Relaxed structures from a DFT study of interstitial H near the interface of amorphous SiO2 on β-Ga2O3(-201)

They can include metastable forms and reference structures, such as a clean host or a free molecule. Learned potentials proposed many of the starting structures, and made any amorphous part.

A periodic cell (Ga60HO156Si33, charge +1), relaxed in r2SCAN:
250
Lattice="10.5862 0 0 0.3246 10.5813 0 0 0 27.0751" pbc="T T T"
Ga 8.048 0.568 0.237
Ga 4.134 6.847 0.276
Ga 10.274 2.908 0.645
Ga 1.782 4.763 0.673
O 9.786 1.124 0.835
O 3.533 5.179 0.829
O 5.854 7.191 0.896
O 8.053 9.422 0.89
O 9.015 6.571 1.046
O 1.445 3.027 1.109
O 2.092 0.31 1.213
O 10.841 8.831 1.21
Ga 6.387 8.852 1.347
O 3.1 8.012 1.388
O 4.142 2.391 1.497
O 6.293 4.485 1.462
O 7.115 1.515 1.587
O 9.08 3.894 1.564
O 5.184 10.155 1.587
O 0.867 5.972 1.693
Ga 0.297 0.023 2.21
Ga 4.548 4.122 2.219
Ga 9.109 8.348 2.152
Ga 6.575 6.137 2.337
Ga 2.475 2.122 2.425
Ga 7.471 3.401 2.432
Ga 1.553 7.527 2.42
Ga 5.255 1.243 2.47
Ga 3.585 9.591 2.47
Ga 9.746 5.447 2.566
O 7.25 8.005 2.966
Ga 8.031 0.688 3.081
O 9.616 9.996 3.096
O 0.803 1.5 3.3
O 1.756 9.299 3.33
O 2.991 3.696 3.402
O 7.937 5.253 3.447
O 5.086 5.691 3.39
O 10.039 7.248 3.422
O 3.515 0.768 3.493
O 5.801 2.882 3.49
O 8.54 2.307 3.699
O 0.158 4.329 3.74
O 4.633 8.541 3.702
O 6.439 0.143 3.78
O 2.36 6.532 3.796
Ga 10.256 2.626 4.263
Ga 1.854 4.824 4.266
Ga 4.079 6.89 4.304
Ga 6.308 9.029 4.333
Ga 1.51 9.441 5.246
H 7.405 0.725 5.297
Ga 5.569 3.092 5.315
Ga 7.746 5.244 5.326
Ga 9.901 7.346 5.296
Ga 3.394 0.95 5.361
O 1.003 7.781 5.842
O 3.193 9.843 5.846
O 5.077 1.418 5.924
O 7.261 3.57 5.89
O 9.445 5.661 5.879
O 0.004 0.06 6.009
O 6.546 6.451 6.009
O 8.674 8.543 5.981
O 2.215 2.162 6.082
O 10.062 2.824 6.108
O 4.402 4.278 6.087
O 1.657 4.931 6.116
O 3.827 7.045 6.129
O 5.99 9.186 6.131
O 7.758 0.774 6.201
Ga 9.362 10.039 7.049
Ga 0.656 1.578 7.119
Ga 2.86 3.686 7.149
Ga 10.483 4.565 7.125
Ga 5.019 5.808 7.134
Ga 2.052 6.683 7.103
Ga 4.204 8.808 7.139
Ga 8.252 2.517 7.153
Ga 7.16 7.948 7.15
Ga 6.029 0.396 7.271
O 9.443 1.227 8.098
O 3.247 5.426 8.139
O 0.506 6.1 8.129
O 5.416 7.555 8.12
O 2.648 8.217 8.113
O 7.585 9.686 8.13
O 1.074 3.328 8.176
O 8.928 3.987 8.195
O 10.387 8.954 8.243
O 4.789 10.365 8.158
O 1.664 0.497 8.326
O 6.735 1.923 8.261
O 6.075 4.738 8.329
O 8.228 6.825 8.288
O 3.889 2.622 8.388
Ga 9.912 7.29 8.856
Ga 1.481 9.4 8.882
Ga 3.322 0.97 9.016
Ga 5.542 3.109 9.03
Ga 7.743 5.176 8.95
Ga 9.312 1.347 9.96
Ga 3.095 5.536 10.004
Ga 5.238 7.673 9.993
Ga 7.413 9.813 10.014
Ga 0.924 3.435 10.065
O 6.97 8.078 10.418
O 9.143 10.244 10.415
O 4.796 5.964 10.487
O 0.39 1.772 10.584
O 2.61 3.882 10.627
O 9.79 7.315 10.702
O 4.154 8.931 10.695
O 1.29 9.434 10.709
O 5.949 0.374 10.843
O 3.117 1.159 10.82
O 7.631 5.207 10.811
O 1.988 6.785 10.761
O 5.566 3.255 10.874
O 10.322 4.584 10.94
O 8.285 2.292 11.29
Ga 7.951 7.045 11.643
Ga 10.199 9.179 11.636
Ga 0.466 6.185 11.71
Ga 2.664 8.377 11.758
Ga 1.462 0.711 11.933
Ga 5.701 4.935 11.853
Ga 6.397 1.846 12.01
Ga 8.741 4.14 12.013
Ga 4.639 10.459 11.986
Ga 3.521 2.816 12.05
O 8.613 8.668 12.474
O 10.357 0.176 12.664
O 6.342 6.489 12.651
O 2.912 10.009 12.71
O 4.733 1.593 12.817
O 0.674 7.867 12.839
O 1.9 2.315 12.948
O 4.163 4.434 12.878
Ga 9.1 1.411 12.977
O 1.397 5.159 13.018
O 8.952 5.96 12.968
O 3.628 7.289 13
O 6.957 3.702 13.186
O 5.679 9.382 13.202
O 7.451 0.751 13.371
O 9.664 3.11 13.37
Ga 3.06 5.707 13.633
Ga 7.456 9.518 13.581
Ga 5.352 7.648 13.732
Ga 0.82 3.549 13.761
Si 8.399 6.583 14.451
Si 0.547 7.889 14.476
O 7.368 7.856 14.553
Si 6.973 3.875 14.848
O 0.87 9.385 14.948
O 1.656 6.854 15.055
O 9.768 7.235 15.066
O 7.784 5.259 15.187
O 4.797 7.237 15.408
O 7.645 2.554 15.524
O 5.483 3.977 15.508
O 0.718 4.198 15.47
O 9.242 0.392 15.598
O 3.125 5.155 15.668
Si 1.49 5.5 15.971
Si 0.473 10.447 16.093
O 1.121 1.157 16.289
Si 8.091 1.264 16.385
O 3.218 2.78 16.414
Si 4.161 4.085 16.413
Si 4.829 8.036 16.77
O 3.885 9.381 16.842
O 6.843 0.349 16.88
O 6.356 8.482 17.154
Si 2.094 2.013 17.293
O 0.942 5.962 17.388
O 0.498 9.56 17.435
O 8.902 1.71 17.701
O 4.46 4.56 17.937
O 4.221 7.137 17.994
Si 6.734 9.8 18.001
O 2.983 1.062 18.224
O 8.08 4.133 18.172
O 1.276 2.977 18.317
Si 3.793 10.123 18.294
O 9.118 6.431 18.688
Si 4.852 5.9 18.802
O 6.454 6.119 18.788
Si 10.739 6.286 18.766
O 5.348 10.153 18.825
Si 8.438 2.717 18.856
Si 0.988 9.216 18.939
O 7.983 9.54 19.015
Si 7.881 5.461 19.083
O 2.577 9.438 19.15
O 0.723 7.674 19.311
O 7.072 2.174 19.552
Si 0.601 3.458 19.721
O 0.509 5.07 19.751
O 10.551 10.116 19.835
O 9.699 2.829 19.856
O 4.299 5.884 20.323
Si 9.005 9.796 20.256
O 7.883 4.977 20.63
Si 6.954 1.542 21.049
O 8.116 0.439 21.127
O 1.394 3.066 21.052
O 5.512 0.857 21.291
O 9.117 8.536 21.28
O 3.341 10.273 21.714
Si 4.397 5.588 21.927
Si 7.3 4.345 22.006
O 3.556 2.301 22.126
O 7.331 2.727 22.076
Si 4.149 0.82 22.153
O 5.738 4.719 22.172
Si 2.351 3.34 22.316
O 3.036 4.801 22.345
O 0.924 8.759 22.508
Si 9.863 8.621 22.72
Si 2.194 9.756 22.798
O 4.527 6.885 22.898
O 8.28 4.903 23.158
O 1.206 0.555 23.295
O 9.341 9.977 23.468
O 9.354 7.326 23.555
O 4.532 0.545 23.705
O 1.506 3.081 23.706
O 3.091 9.175 24.011
Si 8.286 6.211 24.103
O 6.755 6.649 24.225
Si 5.246 7.192 24.347
Si 0.97 1.708 24.375
O 5.565 8.775 24.616
Si 4.426 9.89 24.63
O 9.974 1.595 24.736
Si 9.041 0.241 24.828
O 7.691 0.74 25.559
O 8.713 5.795 25.598
O 4.312 6.691 25.559
O 1.722 1.415 25.801
O 9.919 9.722 25.929
O 4.123 10.427 26.138
O 0.248 7.215 26.243
O 1.824 9.371 26.279
Si 2.295 0.15 26.648
Si 0.402 8.762 26.633
O 10.725 4.634 26.704
Si 9.803 6.039 26.734

A periodic cell (Ga60HO156Si33, charge +1), relaxed in r2SCAN:
250
Lattice="10.5862 0 0 0.3246 10.5813 0 0 0 27.0751" pbc="T T T"
Ga 7.988 0.588 0.348
Ga 4.078 6.82 0.285
Ga 10.248 2.899 0.617
Ga 1.745 4.763 0.685
O 9.766 1.119 0.832
O 3.492 5.165 0.874
O 5.796 7.171 0.896
O 8.023 9.389 0.865
O 8.974 6.57 1.05
O 2.038 0.342 1.211
O 1.394 3.042 1.156
O 10.768 8.88 1.236
Ga 6.347 8.842 1.28
O 3.009 7.994 1.363
O 6.973 1.61 1.471
O 4.094 2.391 1.472
O 9.052 3.882 1.545
O 6.267 4.489 1.455
O 5.095 10.109 1.469
O 0.817 5.969 1.698
Ga 0.163 0.07 2.24
Ga 4.537 4.095 2.229
Ga 9.031 8.408 2.194
Ga 5.276 1.209 2.304
Ga 7.426 3.277 2.29
Ga 6.559 6.119 2.333
Ga 2.451 2.097 2.416
Ga 1.467 7.542 2.421
Ga 3.499 9.601 2.384
Ga 9.689 5.45 2.536
O 7.182 7.99 2.958
O 9.509 10.035 3.176
O 0.77 1.499 3.336
O 1.692 9.307 3.327
O 3.471 0.737 3.445
O 2.976 3.664 3.424
O 7.943 5.299 3.445
O 5.069 5.673 3.402
O 10.024 7.282 3.418
O 5.782 2.871 3.459
O 6.29 0.076 3.579
O 8.523 2.333 3.659
O 4.497 8.529 3.659
O 10.702 4.366 3.753
O 2.297 6.529 3.794
Ga 7.981 0.642 3.869
Ga 10.229 2.665 4.227
Ga 1.832 4.809 4.236
Ga 6.151 9.018 4.229
Ga 4.021 6.862 4.262
Ga 1.552 9.416 5.228
Ga 3.42 0.926 5.29
Ga 5.617 3.057 5.27
Ga 7.794 5.204 5.29
Ga 9.952 7.311 5.282
H 8.102 9.987 5.683
O 7.849 0.392 5.813
O 3.231 9.829 5.847
O 5.112 1.376 5.865
O 7.328 3.509 5.871
O 9.477 5.643 5.907
O 1.037 7.768 5.87
O 6.61 6.393 6.033
O 8.762 8.507 6.049
O 0.075 0.023 6.067
O 2.273 2.138 6.078
O 10.077 2.795 6.107
O 4.471 4.235 6.091
O 1.696 4.905 6.105
O 3.865 7.015 6.108
O 6.034 9.136 6.068
Ga 0.736 1.56 7.095
Ga 2.923 3.66 7.124
Ga 10.554 4.559 7.117
Ga 5.074 5.776 7.106
Ga 2.108 6.659 7.091
Ga 7.211 7.899 7.125
Ga 4.247 8.779 7.111
Ga 6.05 0.349 7.159
Ga 8.341 2.595 7.192
Ga 9.504 10.019 7.184
O 9.447 1.218 8.084
O 6.795 1.883 8.1
O 3.302 5.397 8.123
O 0.577 6.07 8.146
O 5.475 7.542 8.097
O 2.723 8.179 8.122
O 7.644 9.708 8.073
O 4.853 10.333 8.132
O 1.118 3.297 8.161
O 9.001 4.004 8.243
O 1.718 0.476 8.337
O 6.144 4.705 8.31
O 8.284 6.829 8.31
O 10.484 8.913 8.315
O 3.953 2.588 8.37
Ga 9.98 7.245 8.878
Ga 1.588 9.37 8.912
Ga 3.388 0.941 9.001
Ga 5.616 3.065 8.975
Ga 7.781 5.189 8.962
Ga 9.358 1.335 9.975
Ga 3.139 5.528 9.987
Ga 5.275 7.675 9.971
Ga 7.443 9.817 9.968
Ga 0.964 3.428 10.052
O 7.008 8.088 10.399
O 9.18 10.224 10.384
O 4.843 5.961 10.459
O 0.438 1.76 10.565
O 2.652 3.871 10.607
O 9.834 7.3 10.717
O 4.185 8.927 10.681
O 1.342 9.429 10.729
O 5.987 0.386 10.796
O 3.159 1.144 10.806
O 5.649 3.243 10.82
O 7.673 5.21 10.816
O 2.031 6.776 10.757
O 10.37 4.574 10.949
O 8.331 2.288 11.283
Ga 7.984 7.05 11.64
Ga 10.236 9.168 11.629
Ga 0.517 6.175 11.721
Ga 5.75 4.928 11.82
Ga 2.708 8.368 11.772
Ga 1.502 0.696 11.925
Ga 6.441 1.846 11.98
Ga 3.55 2.809 12.034
Ga 8.782 4.14 12.02
Ga 4.676 10.459 11.968
O 8.65 8.668 12.469
O 10.386 0.175 12.645
O 6.373 6.49 12.63
O 2.96 10.006 12.714
O 4.778 1.596 12.787
O 4.21 4.425 12.843
O 0.713 7.862 12.843
O 1.934 2.308 12.935
Ga 9.136 1.406 13
O 1.45 5.151 13.025
O 8.985 5.957 12.97
O 3.668 7.274 12.996
O 6.992 3.704 13.172
O 5.716 9.378 13.175
O 7.479 0.749 13.351
O 9.702 3.105 13.373
Ga 3.116 5.69 13.638
Ga 7.488 9.518 13.571
Ga 5.393 7.646 13.726
Ga 0.862 3.542 13.764
Si 8.426 6.58 14.449
Si 0.572 7.893 14.481
O 7.391 7.853 14.539
Si 6.99 3.877 14.837
O 0.881 9.394 14.945
O 1.678 6.864 15.067
O 9.788 7.24 15.065
O 7.801 5.26 15.18
O 4.813 7.236 15.394
O 7.659 2.554 15.51
O 5.498 3.98 15.496
O 0.743 4.201 15.467
O 9.257 0.406 15.586
O 3.148 5.157 15.655
Si 1.51 5.505 15.972
Si 0.485 10.455 16.093
O 1.137 1.164 16.28
Si 8.101 1.27 16.382
O 3.233 2.788 16.408
Si 4.183 4.089 16.412
Si 4.834 8.035 16.757
O 3.884 9.375 16.831
O 6.853 0.351 16.866
O 6.363 8.485 17.127
Si 2.11 2.019 17.287
O 0.956 5.957 17.39
O 0.496 9.573 17.435
O 8.911 1.72 17.695
O 4.477 4.567 17.935
O 4.23 7.137 17.983
Si 6.74 9.797 17.983
O 3.005 1.066 18.208
O 8.106 4.151 18.166
O 1.29 2.978 18.31
Si 3.796 10.12 18.283
O 9.134 6.438 18.7
Si 4.859 5.909 18.808
O 6.462 6.127 18.792
Si 10.754 6.286 18.772
O 5.354 10.141 18.809
Si 8.452 2.733 18.851
Si 0.981 9.226 18.943
O 7.989 9.531 18.99
Si 7.892 5.47 19.088
O 2.573 9.454 19.141
O 0.735 7.679 19.308
O 7.072 2.207 19.528
Si 0.621 3.455 19.722
O 0.53 5.069 19.755
O 10.534 10.119 19.836
O 9.715 2.832 19.851
O 4.291 5.905 20.323
Si 8.982 9.804 20.252
O 7.882 4.98 20.631
Si 6.913 1.571 21.021
O 1.435 3.044 21.035
O 8.054 0.446 21.097
O 5.437 0.944 21.22
O 9.081 8.557 21.288
O 3.273 10.328 21.715
Si 4.373 5.602 21.933
Si 7.28 4.359 22.007
O 7.308 2.74 22.061
Si 4.125 0.829 22.159
O 5.717 4.734 22.16
O 3.524 2.304 22.295
O 3.009 4.812 22.337
Si 2.317 3.352 22.351
O 0.859 8.815 22.532
Si 9.798 8.666 22.744
Si 2.139 9.803 22.813
O 4.498 6.889 22.921
O 8.245 4.927 23.164
O 1.167 0.598 23.334
O 9.24 10.014 23.477
O 4.632 0.428 23.64
O 9.297 7.358 23.565
O 1.398 3.133 23.701
O 3.054 9.197 23.998
Si 8.246 6.231 24.118
O 6.711 6.654 24.253
Si 0.865 1.76 24.386
Si 5.187 7.157 24.397
Si 4.388 9.892 24.639
O 9.869 1.626 24.721
O 5.464 8.724 24.779
Si 8.96 0.254 24.863
O 7.639 0.723 25.645
O 8.7 5.811 25.6
O 4.244 6.585 25.57
O 1.585 1.488 25.837
O 9.904 9.714 25.893
O 4.035 10.569 26.073
O 0.234 7.234 26.284
O 1.79 9.406 26.299
Si 2.217 0.217 26.639
O 10.705 4.64 26.698
Si 9.782 6.052 26.745
Si 0.366 8.79 26.654

A periodic cell (Ga60HO156Si33, charge +1), relaxed in r2SCAN:
250
Lattice="10.5862 0 0 0.3246 10.5813 0 0 0 27.0751" pbc="T T T"
Ga 7.998 0.646 0.334
Ga 4.061 6.832 0.266
Ga 10.256 2.924 0.639
Ga 1.746 4.782 0.699
O 9.774 1.143 0.839
O 5.796 7.173 0.829
O 8.055 9.436 0.829
O 3.496 5.18 0.873
O 8.969 6.588 1.052
Ga 6.376 8.846 1.102
O 2.071 0.357 1.215
O 1.408 3.056 1.155
O 10.753 8.925 1.25
O 6.941 1.703 1.361
O 3.012 8.011 1.359
O 4.103 2.402 1.473
O 6.282 4.516 1.456
O 5.154 10.096 1.524
O 9.064 3.904 1.573
O 0.822 5.998 1.704
Ga 4.552 4.115 2.227
Ga 9.028 8.461 2.211
Ga 0.124 0.096 2.279
Ga 5.329 1.25 2.277
Ga 7.437 3.279 2.295
Ga 6.573 6.145 2.309
Ga 2.469 2.105 2.419
Ga 1.479 7.558 2.434
Ga 3.488 9.631 2.362
Ga 9.685 5.487 2.547
O 7.185 8.012 2.863
O 9.489 10.059 3.246
O 0.782 1.523 3.326
O 1.689 9.32 3.328
O 5.783 2.914 3.444
O 2.988 3.684 3.419
O 5.085 5.724 3.397
O 10.023 7.31 3.422
O 3.481 0.739 3.456
O 7.943 5.348 3.46
O 6.364 0.194 3.573
O 8.533 2.311 3.649
O 10.712 4.399 3.749
O 4.448 8.565 3.677
O 2.313 6.546 3.807
Ga 6.124 9.112 3.972
Ga 8.035 0.642 4.153
Ga 10.232 2.696 4.201
Ga 1.844 4.822 4.238
Ga 4.035 6.885 4.29
Ga 1.567 9.402 5.225
Ga 3.435 0.911 5.303
Ga 5.605 3.075 5.255
Ga 7.779 5.218 5.303
Ga 9.951 7.306 5.284
H 7.403 9.142 5.732
O 6.39 9.193 5.826
O 5.126 1.386 5.861
O 7.293 3.54 5.873
O 9.467 5.645 5.914
O 1.038 7.757 5.875
O 3.263 9.794 5.858
O 0.086 0.013 6.03
O 7.921 0.704 6.048
O 2.281 2.113 6.085
O 10.108 2.795 6.079
O 4.445 4.241 6.082
O 1.69 4.896 6.107
O 6.605 6.396 6.1
O 3.864 7.044 6.141
O 8.754 8.488 6.066
Ga 6.125 0.404 7.148
Ga 0.725 1.543 7.093
Ga 8.327 2.447 7.072
Ga 2.907 3.641 7.126
Ga 10.516 4.518 7.115
Ga 5.053 5.756 7.115
Ga 2.069 6.622 7.097
Ga 9.434 10.042 7.075
Ga 4.109 8.767 7.235
Ga 7.225 7.807 7.27
O 4.868 10.327 8.047
O 9.514 1.189 8.098
O 3.294 5.396 8.127
O 5.446 7.595 8.096
O 7.584 9.644 8.076
O 6.801 1.874 8.189
O 1.124 3.285 8.16
O 8.975 3.906 8.189
O 0.551 6.037 8.15
O 2.625 8.149 8.177
O 1.735 0.446 8.315
O 6.114 4.707 8.338
O 10.406 8.92 8.277
O 3.949 2.574 8.366
O 8.295 6.746 8.368
Ga 9.985 7.24 8.882
Ga 1.485 9.392 8.906
Ga 3.4 0.918 8.985
Ga 5.604 3.055 8.994
Ga 7.798 5.077 8.962
Ga 9.349 1.337 9.956
Ga 0.961 3.415 10.048
Ga 3.128 5.522 9.992
Ga 5.274 7.664 10.004
Ga 7.432 9.814 9.969
O 7.01 8.073 10.391
O 9.159 10.231 10.398
O 4.834 5.954 10.462
O 0.431 1.751 10.572
O 2.649 3.862 10.607
O 9.832 7.296 10.72
O 4.17 8.925 10.662
O 1.312 9.425 10.726
O 5.968 0.372 10.798
O 3.16 1.129 10.789
O 5.62 3.232 10.841
O 7.668 5.176 10.817
O 2.019 6.766 10.762
O 10.362 4.564 10.939
O 8.322 2.278 11.285
Ga 7.986 7.032 11.629
Ga 10.218 9.168 11.638
Ga 0.504 6.165 11.724
Ga 5.747 4.915 11.828
Ga 2.691 8.361 11.759
Ga 1.49 0.693 11.919
Ga 6.432 1.832 11.986
Ga 3.553 2.804 12.028
Ga 8.779 4.125 12.023
Ga 4.663 10.454 11.965
O 8.637 8.653 12.468
O 6.369 6.486 12.619
O 10.38 0.166 12.657
O 2.946 9.997 12.7
O 4.767 1.584 12.793
O 4.203 4.422 12.85
O 0.706 7.856 12.843
O 1.935 2.3 12.929
Ga 9.127 1.399 12.987
O 1.441 5.14 13.022
O 8.982 5.948 12.967
O 3.662 7.271 12.985
O 6.986 3.695 13.178
O 5.707 9.367 13.165
O 7.472 0.739 13.352
O 9.701 3.094 13.373
Ga 3.105 5.689 13.635
Ga 7.478 9.508 13.569
Ga 5.386 7.637 13.72
Ga 0.861 3.529 13.763
Si 8.423 6.575 14.446
O 7.383 7.843 14.538
Si 0.57 7.886 14.48
Si 6.991 3.869 14.841
O 0.884 9.385 14.948
O 1.675 6.851 15.06
O 9.784 7.236 15.062
O 7.801 5.254 15.179
O 4.807 7.238 15.39
O 7.663 2.547 15.514
O 5.5 3.973 15.5
O 0.745 4.189 15.466
O 9.258 0.395 15.595
O 3.148 5.15 15.657
Si 1.51 5.495 15.971
Si 0.488 10.447 16.095
O 1.139 1.156 16.282
Si 8.105 1.263 16.387
O 3.235 2.78 16.409
Si 4.182 4.082 16.413
Si 4.835 8.034 16.756
O 3.887 9.375 16.834
O 6.853 0.348 16.87
O 6.365 8.483 17.128
Si 2.111 2.012 17.29
O 0.956 5.953 17.387
O 0.505 9.563 17.436
O 8.912 1.714 17.702
O 4.477 4.561 17.935
O 4.233 7.133 17.979
Si 6.742 9.793 17.987
O 3.005 1.061 18.214
O 8.115 4.149 18.166
O 1.29 2.973 18.31
Si 3.8 10.117 18.288
O 9.137 6.439 18.697
Si 4.864 5.905 18.802
O 6.466 6.121 18.785
Si 10.757 6.283 18.77
O 5.358 10.138 18.814
Si 8.456 2.73 18.855
Si 0.99 9.22 18.945
O 7.992 9.528 18.992
Si 7.897 5.469 19.086
O 2.58 9.447 19.147
O 0.742 7.673 19.31
O 7.073 2.212 19.534
Si 0.624 3.452 19.722
O 0.531 5.065 19.752
O 10.543 10.116 19.834
O 9.719 2.828 19.855
O 4.298 5.905 20.318
Si 8.991 9.804 20.25
O 7.889 4.982 20.629
Si 6.925 1.573 21.027
O 1.441 3.047 21.035
O 8.071 0.452 21.092
O 5.456 0.932 21.235
O 9.091 8.56 21.288
O 3.291 10.321 21.722
Si 4.383 5.607 21.927
Si 7.29 4.363 22.008
O 7.318 2.744 22.065
Si 4.137 0.828 22.164
O 5.727 4.739 22.16
O 3.538 2.306 22.277
Si 2.332 3.355 22.345
O 3.022 4.815 22.333
O 0.871 8.815 22.536
Si 9.807 8.674 22.745
Si 2.15 9.803 22.818
O 4.509 6.9 22.908
O 8.253 4.937 23.164
O 1.18 0.602 23.328
O 9.257 10.03 23.467
O 9.294 7.373 23.57
O 4.628 0.442 23.656
O 1.423 3.137 23.701
O 3.061 9.202 24.012
Si 8.249 6.239 24.121
O 6.709 6.648 24.262
Si 0.889 1.764 24.385
Si 5.186 7.16 24.39
Si 4.398 9.894 24.647
O 9.894 1.641 24.72
O 5.478 8.726 24.78
Si 8.978 0.272 24.852
O 4.221 6.598 25.549
O 7.654 0.74 25.624
O 8.708 5.827 25.603
O 1.62 1.486 25.828
O 9.928 9.738 25.879
O 4.061 10.548 26.098
O 0.233 7.259 26.304
O 1.801 9.414 26.32
Si 2.237 0.222 26.647
O 10.705 4.661 26.713
Si 0.366 8.817 26.669
Si 9.782 6.072 26.754
